Calculated properties

A metal with a share of the trapped electrons at an O vacancy holding one H (charge -1; with two electrons trapped on metals) in amorphous In-Ga oxide (In:Ga = 1:2) was studied in HSE06 ΔSCF on r²SCAN geometries (remark: not checked against measurements; a learned potential made the glass; without the cell's charged background, about 0.2 eV higher per unit of positive charge; some sites may ionize in a larger cell; some sites aren't minima in HSE06; some sites include a lasting rearrangement of the glass; most sites are probably less stable than at charge +1), where its ΔE$_{B}$(In 3d) relative to the In average in the defect-free film (mean of 28 sites where the atom is In) equals -0.54 eV, its min. ΔBE(In 3d) (28 In sites, vs. mean In BE of the defect-free film) equals -1.21 eV, its highest In 3d core-level shift among 28 In sites, relative to the mean In 3d binding energy of the defect-free film equals 0.05 eV, its In 3d core-level shift (CLS) averaged over the 5 sites with 3 O as bonded neighbours and referenced to the mean In binding energy in the defect-free film equals -0.60 eV, its In 3d core-level shift (CLS) averaged over the 13 sites with 4 O as bonded neighbours and referenced to the mean In binding energy in the defect-free film equals -0.51 eV and its In 3d core-level shift (CLS) averaged over the 6 sites with 5 O as bonded neighbours and referenced to the mean In binding energy in the defect-free film equals -0.57 eV.
The recoil ejection of N from the surface of initially clean Mo(100) with 10.1 N atoms added per nm² (N recoil perpendicular to and away from the surface, outermost site, 5 N–Mo surface bonds, cell area 0.79 nm², 0 K) was studied in PBEsol on r²SCAN geometries (remark: the same calculation in r2SCAN missed its lab check on differences between elements' cohesive energies), where its energy required to fully detach neutral N without re-optimisation of any atomic positions equals 8.16 eV.
the bond scission of adsorbed CHCO that gives CHC* and O* on iridium (100) was studied in rev-vdW-DF2, where its r(C···O) of the scissile bond in the transition structure equals 1.89 Å, its imaginary frequency of the transition state (magnitude, rigid slab) equals 459 cm^-1, its Q$_{ads}$^TS (Bader, net) equals -0.87 e and its ZPE correction to the forward barrier equals -0.05 eV.
Within r²SCAN on r²SCAN+rVV10 geometries, a surface Ti atom (bonded to 5 O, and to O of the adsorbate; 0.7 Å below the adsorbate-free surface's top heavy atom; one of 3 alike) beside the adsorbed product of the step Ti(OiPr)4 → Ti(OiPr)3* + OiPr* on bare TiO$_{2}$ anatase (101) surface (coverage 0.86 × 10¹⁴ cm⁻²) (remark: the product may have lower forms) is found to have an initial-state Bader charge of Ti (no core hole) of 2.30 e, a Bader charge of Ti with the core hole (hole charge included) of 2.09 e and an initial-state ΔBE(Ti 2p3/2) range across like atoms (max − min) of 0.29 eV.
monoclinic Hf$_{0.5}$Zr$_{0.5}$O$_{2}$, space group P21/c, doped with lanthanum (12.5% of cation sites) and containing 3.12% compensating oxygen vacancies (epitaxially strained to the (001) plane of the polar phase at 0% biaxial strain, in its own lowest-energy orientation, single Hf$_{14}$Zr$_{14}$La$_{4}$O$_{62}$ SQS) was studied in r²SCAN (remark: not checked against measurements), where its total energy difference with respect to the Pca2_1 ferroelectric film equals -6.7 meV per formula unit.
Within optB88-vdW on rev-vdW-DF2 geometries, an ordered monolayer of the alkene C8H8 (Ge-H* + R-CH=CH2 → Ge-CH2CH2R*, R = phenyl) on hydrogen-terminated germanium (111) surface with a single hydrogen atom on every outermost germanium atom (grafting density 4.81 molecules/nm², 2 per simulation cell) (remark: this kind of calculation missed its lab check; such changes were mostly too negative) is found to have a coating-induced work function change Δφ from the vacuum level shift under flat-band conditions of -0.67 eV.
The 12 In atoms in amorphous 1:1:4 indium-gallium-zinc oxide (defect-free quenched configuration #6) was studied in r²SCAN (remark: not checked against measurements; a learned potential made the glass), where its standard deviation of the initial-state In 1s core-level shift across atoms equals 0.23 eV, its most negative initial-state In 1s XPS chemical shift from the mean binding energy equals -0.49 eV and its highest initial-state In 1s binding energy minus the mean for the same atoms equals 0.35 eV.
an Ta atom inserted into amorphous Pd$_{80}$Si$_{20}$ (initially placed in the largest voids and relaxed, averaged over sites) was studied in RPBE on r²SCAN geometries (remark: not checked against measurements; a learned potential made the glass), where its solution energy relative to bulk Ta equals -0.34 eV.
atomic Ir adsorbed on Al/Ir-terminated IrAl(110) precovered with 4.9 AlCl per nm² (1.02 nm² cell) was studied in RPBE//rev-vdW-DF2 (remark: the same calculation in rev-vdW-DF2 missed its lab check on clean surfaces; the layer rearranges into a higher form than its reference, and a lower one may exist), where its formation energy relative to the Ir bulk phase equals -0.10 eV and its ΔE$_{ads}$ relative to the clean surface (positive = weaker adsorption) equals -1.63 eV.
An O atom (of a hydroxyl; neighbours Zn at 2.12 Å (which has 4 O), In at 2.29 Å (5 O), In at 2.60 Å (6 O); H at 0.986 Å; 0.99 Å from the defect) at interstitial H (charge +1; as a hydroxyl; nearest metals Zn at 2.6 Å, Zn at 2.6 Å, In at 2.8 Å, In at 2.9 Å and Ga at 3.2 Å) in InGaZnO$_{4}$ (amorphous, low density, 5.24 g/cm³) (1 eV broadening, energies calibrated against the measured ZnO peak) was studied in LAK with a full core hole on r²SCAN geometries (remark: such values missed their lab check; a learned potential made the glass), where its O K-edge absorption threshold (taken at a cross-section of 0.25 Mb) equals 532.94 eV, its centre of gravity of the oxygen K-edge X-ray absorption spectrum over 528–548 eV equals 538.92 eV, its location of the 1st of 2 maxima in the O K-edge absorption cross-section equals 536.4 eV and its energy of the 2nd of 2 peaks in the O K-edge XANES equals 539.1 eV.
Interstitial B in Al8SbAs7 (space group F-43m) (an ordered alloy) was studied in r²SCAN with HSE06 band edges (remark: a lower state may be missing; a charge may not be stable), where its transition level ε(+/0) measured from the VBM equals 1.28 eV, its transition level ε(+/0) measured down from the CBM equals 0.38 eV, its transition level ε(0/-) measured from the VBM equals 1.29 eV and its transition level ε(0/-) measured down from the CBM equals 0.36 eV.
interstitial O near the interface of HfSiO4 on Si(001) (0.5 Å into the Si from interface 2, the lower (001) face of Si against HfSiO4, bonded to 3 Si at charge +2, bonded to 2 Si at charge -2) was studied in r²SCAN (remark: one site in one model; its rebonding leaves an atom further out short of a bond; the same calculation in HSE06 missed its lab check), where its U_eff (q = -1) equals -2.59 eV.
SiI$_{3}$N(C(CH$_{3}$)(NCH$_{3}$))(CH$_{3}$) on the NiSi(010) surface terminated by both Ni and Si (axes b < a < c) was studied in detailed balance with unit sticking on rev-vdW-DF2 (remark: this method missed its lab check on binding energies; a lower, chelated state may have been missed), where its lg(k$_{des}$/s⁻¹) at T = 200 °C equals 0.7, its lg(k$_{des}$/s⁻¹) at T = 300 °C equals 4.2 and its lg(k$_{des}$/s⁻¹) at T = 400 °C equals 6.7.
Within LAK on r²SCAN geometries, an O atom (bonded to 2 In and 1 Zn; 2.82 Å from the defect) at an O vacancy (charge 0; the missing O was bonded to 1 In, 1 Ga and 1 Zn; nearest metals Zn at 1.5 Å, Ga at 1.7 Å, In at 2.5 Å, In at 3.1 Å and Ga at 3.4 Å) in amorphous 3:2:1 indium-gallium-zinc oxide (remark: such values missed their lab check; a learned potential made the glass) is found to have a ¹⁷O QCC (C_Q) of 3.79 MHz.
An added Mo atom in Al8Mo3 (space group C2/m) (having taken the site of one Al, which it pushed off, cell with β = 101°) was studied in r²SCAN, where its relaxation volume in a 220-site supercell equals 25.8 Å^3 and its minimum interatomic distance between the defect atom and Mo equals 2.59 Å.
Within rev-vdW-DF2, subsurface interstitial S under the Cu(100) surface (1.7 S atoms/nm², most stable site 2.15 to 4.3 Å deep) (remark: this method missed its lab check on pure metals) is found to have an E$_{abs}$ (S reference: H$_{2}$S(g) − H$_{2}$(g), exothermic if < 0) of 2.30 eV and an energy referenced to sulfur adsorbed on the surface of 4.13 eV.
A gain peak (mostly the antisymmetric C-H stretch of CH3 bonded to O) in the infrared difference spectrum (after less before, reacting groups only, field normal to the surface, 20 cm-1 line width) of the step O-H* + SiPh(OMe)3 → O-SiPh(OMe)2* + MeOH on hydroxylated α-Al2O3(0001), with 15.3 bridging OH per nm² (1.4 nm² cell) was studied in r²SCAN+rVV10 (remark: not checked against measurements; the product may have lower forms), where its IR intensity gain per cell, expressed as a single line of equal peak height equals 15 km/mol.
The band of the Si-O stretch of OH bonded to Hf and Si (one mode per cell) at the reacting site after the step O-H* + HfCp(NMe2)3 → O-Hf(NMe2)3* + CpH on α-cristobalite SiO$_{2}$(101) with a single-silanol density of 4.9 nm⁻² (supercell cross-section 1.6 nm²) was studied in r²SCAN+rVV10 (remark: not checked against measurements; the product may have lower forms), where its IR intensity per cell with the field normal to the surface equals 98 km/mol.
A Zn atom (bonded to 5 O; 3.40 Å from the defect) at interstitial H (charge -1; as H on metal; nearest metals Zn at 1.6 Å, Zn at 1.7 Å, In at 3.1 Å, In at 3.4 Å and Zn at 3.4 Å) in amorphous 5:1:6 indium-gallium-zinc oxide was studied in r²SCAN (remark: not checked against measurements; a learned potential made the glass; usually not the lowest form at this charge; includes a lasting rearrangement of the glass; without the cell's charged background, about 0.2 eV higher per unit of positive charge; with the core hole its sign may differ), where its Zn 1s XPS binding energy shift (initial-state approximation) referenced to the mean of all Zn sites in the defect-free film equals -0.62 eV and its initial-state chemical shift of the Zn 1s XPS binding energy from the same atom's defect-free value equals 0.07 eV.
Within DLPNO-CCSD(T)/CBS//B3LYP-D4 plus ωB97M-V/SMD solvation, the aqueous cleavage of the Si-H bond of Si(SiH3)3-H (a cluster model of silicon) by HF2⁻ (1 further explicit water, etchant at 1 mol/L, associative path) (remark: this method missed its lab check; the change with temperature is unreliable; rough, as its top isn't a saddle; with so few waters the barrier may be far off) is found to have a log10 of the pseudo-first-order Eyring rate constant per bond in s⁻¹ at 80 °C and 1 mol/L etchant of -3.4.
the gas-phase reaction Ru(cymene) + Si(OH)4 → RuH(OSi(OH)3)(cymene) (second reactant: a molecular model of a silanol, in a model with no Si-H; surface modeled: silica; cymene: p-cymene) was studied in ωB97X-D3(BJ) (ωB97X-V for some structures) (remark: the new group bends back onto the metal, which a surface may not allow), where its zero-point vibrational energy contribution to the heat of reaction equals 8.0 kJ/mol.
Sc on Mg's site next to interstitial H in MgO (space group Fm-3m) (charge +1, spin 1/2, about C3v symmetry, nucleus: Mg with 1 H at 1.88 Å and 6 O at 2.04 to 2.24 Å, 1.88 Å from the atom with the most spin, mean of 3 alike) was studied in r²SCAN on HSE06 geometries (remark: this charge is never the stable one; the isotropic part lacks core polarization), where its ²⁵Mg isotropic hyperfine coupling constant equals 2.07 MHz and its axial component b of the ²⁵Mg hyperfine tensor (A$_{∥}$ = A$_{iso}$ + 2b) equals -0.47 MHz.
Zn on Hf's site near the interface of amorphous HfO2 on amorphous InGa3Zn2O8 (1.3 Å into the amorphous HfO2 from interface 2, at a site bonded to 6 O) was studied in HSE (remark: one site in one model; a metastable level; not converged with the cell's size; this method missed its lab check), where its (-1/-2) charge transition level above the a-InGa$_{3}$Zn$_{2}$O$_{8}$ VBM equals 1.30 eV, its separation between the amorphous InGa$_{3}$Zn$_{2}$O$_{8}$ conduction-band edge and the -1/-2 trap level, E$_{C}$ − E$_{t}$ equals 1.57 eV, its (-1/-2) charge transition level above the a-HfO$_{2}$ VBM equals 1.22 eV and its separation between the amorphous HfO$_{2}$ conduction-band edge and the -1/-2 trap level, E$_{C}$ − E$_{t}$ equals 4.33 eV.
Within DD-PBE0 on HSE06 geometries, an Al dopant on a B site paired with a Be dopant on a B site in hexagonal BN (experimental lattice constants, charge state +1, spin S = 1, near-C1 point symmetry) is found to have a total spin population on the Al atoms of 0.00 electrons, a total spin population on the B atoms of -0.06 electrons, a total spin population on the Be atoms of 0.00 electrons and a total spin population on the N atoms of 2.06 electrons.
Within RPBE//rev-vdW-DF2, N$_{2}$H$_{4}$ adsorbed on Ru(0001) precovered with 1,5-cyclooctadiene at 1.3 molecules per nm² (1.59 nm² cell, cod: 1,5-cyclooctadiene) (remark: the same calculation in rev-vdW-DF2 missed its lab check on clean surfaces; the clean surface's cell may differ in width) is found to have a ΔE$_{ads}$ relative to the clean surface (positive = weaker adsorption) of 0.38 eV.
Within HSE, interstitial Co (Co$_{\mathrm{i}}$) diffusion in hafnon (HfSiO$_{4}$) (path: the lowest for long-range travel along one line, charge 0) (remark: a rival form or path lies close; the supercell may bias an open shell's anisotropy; not checked against measurements) is found to have a biaxial strain sensitivity of the activation energy for migration, (001) plane, tension positive of -42 meV/%, a minimum strain derivative of the migration barrier over orientations, uniaxial stress along [100] (tensile strain positive) of -23 meV/% and a highest change in migration barrier per unit tensile strain over all orientations, uniaxial stress along [100] of -18 meV/%.
Within LAK on r²SCAN geometries, an O atom (bonded to 2 Ga; to 2 Ga and 1 Zn without the defect; 2.53 Å from the defect) at an O vacancy with one H 2.0 Å away (charge -1; as H on metal; the missing O was bonded to 1 In and 2 Ga; the metals nearest to the vacant site are In at 1.5 Å, Ga at 2.0 Å, Ga at 2.6 Å, Zn at 3.3 Å and Ga at 3.4 Å) in amorphous In-Ga-Zn oxide (In:Ga:Zn = 2:3:1) (remark: such values missed their lab check; a learned potential made the glass; it may ionize in a larger cell; metals trap two of the electrons, and in HSE06 such forms are almost never as stable as charge +1; the sign means little, as η is near 1) is found to have a ¹⁷O QCC (C_Q) of 4.11 MHz.
Within r²SCAN ΔSCF on r²SCAN+rVV10 geometries, a Co atom (bonded to 5 C and Co; one of 2 alike) of intact adsorbed dicobalt hexacarbonyl tert-butylacetylene on clean m-ZrO$_{2}$($\bar{1}$11) (coverage 0.75 × 10¹⁴ cm⁻²) (remark: its lab check passed, but had no case like this; its calibration, in a metal, may not carry over; at best metastable, as a reacted form is lower; less sure for a transition metal in a compound) is found to have a Co 2p3/2 core ionization energy (relative to the vacuum level of the surface with no adsorbate, calibrated using one experimental peak) of 785.49 eV.
Si on Hf's site next to Ti on Hf's site in monoclinic HfO2 (space group P21/c) (charge +1, spin 1/2, about C1 symmetry, nucleus: Ti with 6 O at 1.81 to 2.28 Å, part of the defect, 3.16 Å from the atom with the most spin) was studied in DD-PBE0 on HSE06 geometries (remark: not checked against measurements; a lower, rearranged state exists), where its C$_{Q}$(⁴⁷Ti) equals 32.8 MHz.
Interstitial Rh (Rh$_{\mathrm{i}}$) diffusion in RuSi (space group Pm$\bar{3}$m) was studied in r²SCAN, where its Bader charge of Rh in the lowest-energy configuration equals -1.29 e, its m_Rh, lowest-energy state equals 0 Bohr magnetons, its defect-induced volume change upon relaxation, lowest-energy state equals 27.7 Å^3, its shortest Rh–Si interatomic distance in the most stable configuration equals 2.14 Å and its shortest Rh–Ru interatomic distance in the most stable configuration equals 2.22 Å.
Within r²SCAN+rVV10, the reaction Si-C + CH3OH → Si-OCH3 + H-C of one molecule with one Si-C bond in hybrid organosilica glass (SiCOH) with CH$_{2}$ substituted for one in four bridging oxygens (simulation cell Si$_{32}$C$_{16}$O$_{48}$H$_{32}$) (after the molecule has cleaved one typical 1.85 Å bond between the attacked Si center with 2 O and 2 C ligands and a leaving C connected to 2 H and 2 Si at 109, 109 and 110 degrees to that bond) (remark: the glass is a bond-switching model) is found to have a distance between the attacked Si and the leaving C of 3.40 Å, a distance between the attacked Si and the O of the molecule of 1.62 Å, a separation of the migrating hydrogen from the molecule-derived oxygen of 2.03 Å and an internuclear distance r from the migrating H to the leaving-group C of 1.08 Å.
Within LAK on r²SCAN geometries, an O atom (bonded to 1 Ga and 3 Zn; 2.97 Å from the defect) at an O vacancy (charge 0; the missing O was bonded to 1 Ga and 2 Zn; nearest metals Zn at 1.3 Å, Ga at 1.6 Å, Zn at 1.7 Å, Zn at 3.4 Å and Ga at 3.5 Å) in amorphous Ga-Zn mixed oxide with a molar Ga-to-Zn ratio of 1:2 (remark: such values missed their lab check; a learned potential made the glass) is found to have a ¹⁷O QCC (C_Q) of -1.94 MHz.